Calculated properties

## Ti3Cu4In in P4/mmm, No. 123, neutral Ti vacancy (V_Ti) (site 1 of 3), 32-atom cell, from the pure elements
r2SCAN meta-GGA results
defect formation energy: 2.31 eV

## CaMg2PBi in P3m1, No. 156, Be substituting for Mg (Be_Mg) (4-fold site), 1 in 18
DD-r2SCANH results
computed largest spacing between adjacent energy levels near the Fermi level: 1.466 eV
computed E_gap (HOMO-LUMO): 1.466 eV

## Sn5Ge3O8 in Pmm2, sheet, 2 layers
r2SCAN+rVV10 results
remark: doubtful
VBM depth below vacuum: 4.57 eV

## TaMo2Se6 in Cm, No. 8, 2D slab, 1 layer
r2SCAN+D3(BJ) results
density of states within about 0.2 eV of the Fermi energy: 0.444 states/eV per atom

## Ta2Sn3Se10 in P-1, neutral Se vacancy (site 2 of 5), 30-atom cell, from the pure elements
PET-MAD-S 1.6 (machine-learned potential) results
remark: doubtful: it includes the strain energy of another functional's geometry
defect formation energy: 1.92 eV

## NiZrGeAs(100) surface in P4/nmm, No. 129, 7.4 Å film
GAM results
workfunction: 4.23 eV

## Sr2Cu2ZnO2S2(100) surface in I4/mmm, No. 139, 7.9 Å film
MS-PBEl results
VBM depth below vacuum: 3.98 eV

## Sr4CdInSi2 in Pmm2, No. 25
PET-OMAD-S (machine-learned potential) results
cell volume per atom: 30.6 Å³/atom